Computed values

According to DFT (LDA), zinc-blende ZnS in No. 216 (+1.5% (001) biaxial strain) (remark: doubtful) has an avg. in-plane stress (+ = tension) of 1.282 GPa.